| crystal | symmetry | theory | remark | ΔH_mix relative to NbPd2 (I4/mmm) and TiPd2 (I4/mmm) [meV/atom] |
|---|---|---|---|---|
| NbPd4Ti | Cmmm | WC | doubtful: it includes the strain energy of another functional's geometry | -11.99 |